First-principles data

SrLaGa2(0 1 0) (space group P21/m) (slab thickness = 8.7 Å) was studied in r2SCAN+SOC, where its near-Fermi-level density of states (DOS, window half-width ≈ 0.2 eV) equals 0.917 states/eV per atom.
Within r2SCAN+SOC, Lu2Au2In(1 0 0) (space group P4/mbm) (slab thickness = 7.7 Å) (remark: doubtful) is found to have a near-Fermi-level density of states (DOS, window half-width ≈ 0.2 eV) of 0.621 states/eV per atom.
A (110) thin film of MgSc2Ir (slab thickness of about 9 Å, indexed in the ordered cell, Ir atoms nearest the surface replaced with Ru) was studied in HISS (remark: doubtful), where its near-Fermi-level density of states (DOS, window half-width ≈ 0.2 eV) equals 0.725 states/eV per atom.
MgCuAs (space group P3m1) was studied in r2SCAN+D3(BJ)-ATM, where its near-Fermi-level density of states (DOS, window half-width ≈ 0.2 eV) equals 0.111 states/eV per atom.